Simulation summary

Task: estimate the PBEsol on HSE06 geometries result for a Ga dangling bond (backed by two As and one O) (charge +1; 1.1 Å into the GaAs from the interface; nearest its centre are Ga at 0.0 Å, O at 1.9 Å and As at 2.3 Å) in a stack of Ga-terminated GaAs(001)/Al2O3 heterostructure (remark: atoms' shifts narrowly missed their lab check; one small model of the interface).
Answer: initial-state contribution to the defect-induced O 1s binding-energy shift of an atom 3.3 Å from the defect's center 0.29 eV, initial-state contribution to the defect-induced Ga 2p binding-energy shift of an atom 3.3 Å from the defect's center 0.29 eV, initial-state contribution to the defect-induced O 1s binding-energy shift of an atom 3.5 Å from the defect's center 0.32 eV, initial-state contribution to the defect-induced Ga 2p binding-energy shift of an atom 3.7 Å from the defect's center 0.28 eV, initial-state contribution to the defect-induced O 1s binding-energy shift of an atom 3.8 Å from the defect's center -0.58 eV and initial-state contribution to the defect-induced Ga 2p binding-energy shift of an atom 3.8 Å from the defect's center 0.21 eV

Q: What does PBEsol on HSE06 geometries give for an O vacancy with 2 N in place of 2 O beside it (charge +3; spin moment 1 μB; 0.8 Å into the amorphous Al2O3 from the interface; nearest its centre are N at 0.2 Å, N at 1.3 Å and Al at 1.9 Å) in a stack of amorphous Al2O3 on amorphous InGaZn4O7 (remark: atoms' shifts narrowly missed their lab check; one small model of the interface; includes a wider rearrangement of the stack; atoms move off their sites)?
A: The initial-state contribution to the defect-induced O 1s binding-energy shift of an atom 4.0 Å from the defect's center is 1.03 eV.

Task: estimate the PBEsol on HSE06 geometries result for interstitial H (charge +1; 6.2 Å into the amorphous In3GaZn2O8 from the interface; nearest its centre are H at 0.0 Å, O at 1.0 Å and O at 1.4 Å) in a stack of HfO2 on In3GaZn2O8 (both amorphous) (remark: atoms' shifts narrowly missed their lab check; one small model of the interface).
Answer: initial-state contribution to the defect-induced O 1s binding-energy shift of an atom 2.7 Å from the defect's center 0.17 eV, initial-state contribution to the defect-induced Zn 2p binding-energy shift of an atom 3.0 Å from the defect's center 0.23 eV, defect-induced O 1s XPS binding energy shift in the initial-state approximation, averaged over the 2 atoms forming the lower-valued of 2 sets located 3.2 Å from the center of the defect 0.09 eV, defect-induced chemical shift of the oxygen 1s binding energy (initial state, one atom, higher-valued of 2 environments at 3.2 Å from the defect centre) 0.17 eV, defect-induced chemical shift of the oxygen 1s binding energy (initial state, one atom, lower-valued of 2 environments at 3.7 Å from the defect centre) 0.05 eV and defect-induced chemical shift of the oxygen 1s binding energy (initial state, one atom, higher-valued of 2 environments at 3.7 Å from the defect centre) 0.18 eV

Q: What does PBEsol on HSE06 geometries give for a Si dangling bond (backed by three Si, a model of the Pb1 centre) with added F (charge 0; 0.4 Å into the Si from the interface; nearest its centre are F at 0.8 Å, Si at 0.8 Å and Si at 2.6 Å) in a stack of Si(001) with an overlayer of Si4O5N2 (remark: atoms' shifts narrowly missed their lab check; one small model of the interface)?
A: The initial-state contribution to the defect-induced O 1s binding-energy shift of an atom 3.2 Å from the defect's center is -0.18 eV, the initial-state contribution to the defect-induced Si 2p binding-energy shift of an atom 3.3 Å from the defect's center is -0.03 eV, the initial-state contribution to the defect-induced N 1s binding-energy shift of an atom 3.4 Å from the defect's center is -0.08 eV, the initial-state contribution to the defect-induced O 1s binding-energy shift of an atom 3.4 Å from the defect's center is -0.13 eV, the defect-induced chemical shift of the oxygen 1s binding energy (initial state, one atom, lower-valued of 2 environments at 3.6 Å from the defect centre) is -0.05 eV and the defect-induced chemical shift of the oxygen 1s binding energy (initial state, one atom, higher-valued of 2 environments at 3.6 Å from the defect centre) is 0.05 eV.

Q: What does PBEsol on HSE06 geometries give for interstitial C (charge 0; 1.1 Å into the amorphous SiO2 from the interface; nearest its centre are C at 0.0 Å, O at 1.3 Å and O at 1.3 Å) in a stack of 4H-SiC(1-100) with an overlayer of SiO2 (remark: atoms' shifts narrowly missed their lab check; one small model of the interface)?
A: The defect-induced chemical shift of the oxygen 1s binding energy (initial state, one atom, lower-valued of 2 environments at 1.3 Å from the defect centre) is 1.34 eV, the defect-induced chemical shift of the oxygen 1s binding energy (initial state, one atom, higher-valued of 2 environments at 1.3 Å from the defect centre) is 1.87 eV, the initial-state contribution to the defect-induced Si 2p binding-energy shift of an atom 1.9 Å from the defect's center is 0.27 eV, the initial-state contribution to the defect-induced O 1s binding-energy shift of an atom 2.5 Å from the defect's center is 0.65 eV, the initial-state contribution to the defect-induced Si 2p binding-energy shift of an atom 2.6 Å from the defect's center is 0.36 eV and the initial-state contribution to the defect-induced Si 2p binding-energy shift of an atom 2.8 Å from the defect's center is 0.76 eV.

Task: estimate the PBEsol on HSE06 geometries result for a Si dangling bond (backed by three O) with added F (charge 0; 4.6 Å into the amorphous SiO2 from the interface; nearest its centre are F at 0.8 Å, Si at 0.8 Å and O at 2.0 Å) in a stack of Si(110) with an overlayer of SiO2 (remark: atoms' shifts narrowly missed their lab check; one small model of the interface).
Answer: initial-state contribution to the defect-induced O 1s binding-energy shift of an atom 4.0 Å from the defect's center -0.03 eV, defect-induced chemical shift of the oxygen 1s binding energy (initial state, one atom, lower-valued of 2 environments at 4.2 Å from the defect centre) -0.04 eV and defect-induced chemical shift of the oxygen 1s binding energy (initial state, one atom, higher-valued of 2 environments at 4.2 Å from the defect centre) 0.05 eV

Q: What does PBEsol on HSE06 geometries give for an O vacancy (charge 0; 0.3 Å into the amorphous ZrO2 from the interface; nearest its centre are Si at 1.4 Å, Zr at 2.0 Å and O at 2.5 Å) in a stack of ZrO2 on SiO2 (both amorphous) (remark: atoms' shifts narrowly missed their lab check; one small model of the interface)?
A: The initial-state contribution to the defect-induced O 1s binding-energy shift of an atom 2.8 Å from the defect's center is 0.05 eV, the initial-state contribution to the defect-induced O 1s binding-energy shift of an atom 2.9 Å from the defect's center is 0.00 eV, the initial-state contribution to the defect-induced O 1s binding-energy shift of an atom 3.1 Å from the defect's center is -0.03 eV, the initial-state contribution to the defect-induced O 1s binding-energy shift of an atom 3.2 Å from the defect's center is -0.01 eV, the initial-state contribution to the defect-induced Si 2p binding-energy shift of an atom 3.3 Å from the defect's center is -0.19 eV and the initial-state contribution to the defect-induced Zr 3d binding-energy shift of an atom 3.3 Å from the defect's center is -0.09 eV.

Task: estimate the PBEsol on HSE06 geometries result for a Ga dangling bond (backed by three N) (charge 0; spin moment 1 μB; 0.6 Å into the GaN from the interface; nearest its centre are Ga at 0.0 Å, N at 2.0 Å and N at 2.0 Å) in a stack of (1-100) GaN capped with SiO2 (remark: atoms' shifts narrowly missed their lab check; one small model of the interface).
Answer: initial-state contribution to the defect-induced O 1s binding-energy shift ΔEB, averaged over 2 atoms at a distance of 3.2 Å from the defect center 0.07 eV, initial-state contribution to the defect-induced N 1s binding-energy shift of an atom 3.2 Å from the defect's center -0.01 eV, initial-state contribution to the defect-induced Ga 2p binding-energy shift ΔEB, averaged over 3 atoms at a distance of 3.3 Å from the defect center 0.03 eV and initial-state contribution to the defect-induced O 1s binding-energy shift of an atom 3.3 Å from the defect's center 0.12 eV

Task: estimate the PBEsol on r2SCAN geometries result for Si on Zr's site (3.5 Å into the orthorhombic Hf0.5Zr0.5O2 from the electrode's outer plane that the polarization points towards; nearest its centre are Si at 0.0 Å, O at 1.6 Å and O at 1.6 Å) in a stack of o-phase Hf0.5Zr0.5O2 with W(001) top and bottom electrodes and 6.0 added O per nm² (remark: atoms' shifts narrowly missed their lab check; one small model of the interface; the stack has a lower, rebuilt form; atoms move off their sites).
Answer: defect-induced chemical shift of the oxygen 1s binding energy (initial state, one atom, lower-valued of 2 environments at 1.6 Å from the defect centre) 0.43 eV, mean defect-induced chemical shift of the oxygen 1s binding energy (initial state, 2 atoms, higher-valued of 2 environments at 1.6 Å from the defect centre) 0.87 eV, initial-state contribution to the defect-induced O 1s binding-energy shift of an atom 1.7 Å from the defect's center 1.18 eV, initial-state contribution to the defect-induced O 1s binding-energy shift of an atom 3.0 Å from the defect's center -0.39 eV, initial-state contribution to the defect-induced Zr 3d binding-energy shift of an atom 3.0 Å from the defect's center 0.21 eV and defect-induced chemical shift of the hafnium 4f binding energy (initial state, one atom, lower-valued of 2 environments at 3.1 Å from the defect centre) 0.25 eV

Task: estimate the PBEsol on HSE06 geometries result for an O vacancy (charge +1; spin moment 1 μB; 5.9 Å into the monoclinic HfO2 from the interface; nearest its centre are Hf at 2.1 Å, Hf at 2.2 Å and Hf at 2.2 Å) in a stack of m-HfO2(001)/a-SiO2 heterostructure (remark: atoms' shifts narrowly missed their lab check; one small model of the interface).
Answer: initial-state contribution to the defect-induced O 1s binding-energy shift ΔEB, averaged over 2 atoms at a distance of 2.7 Å from the defect center 0.28 eV, initial-state contribution to the defect-induced O 1s binding-energy shift ΔEB, averaged over 3 atoms at a distance of 2.9 Å from the defect center 0.22 eV, initial-state contribution to the defect-induced O 1s binding-energy shift of an atom 3.0 Å from the defect's center 0.19 eV, initial-state contribution to the defect-induced O 1s binding-energy shift of an atom 3.4 Å from the defect's center 0.18 eV, initial-state contribution to the defect-induced O 1s binding-energy shift of an atom 3.6 Å from the defect's center 0.20 eV and defect-induced chemical shift of the hafnium 4f binding energy (initial state, one atom, lower-valued of 2 environments at 3.6 Å from the defect centre) 0.15 eV

Task: estimate the PBEsol on HSE06 geometries result for an O vacancy (charge +2; 0.8 Å into the amorphous Al2O3 from the interface; nearest its centre are In at 2.5 Å, Al at 2.9 Å and O at 2.9 Å) in a stack of Al2O3 on In0.5Ga0.5As(001) with cation termination (remark: atoms' shifts narrowly missed their lab check; one small model of the interface; the alloy is an ordered stand-in; atoms move off their sites).
Answer: initial-state contribution to the defect-induced O 1s binding-energy shift of an atom 3.9 Å from the defect's center 0.37 eV, initial-state contribution to the defect-induced O 1s binding-energy shift of an atom 4.0 Å from the defect's center 0.41 eV, initial-state contribution to the defect-induced Al 2p binding-energy shift of an atom 4.0 Å from the defect's center 0.37 eV and initial-state contribution to the defect-induced Al 2p binding-energy shift of an atom 4.1 Å from the defect's center 0.38 eV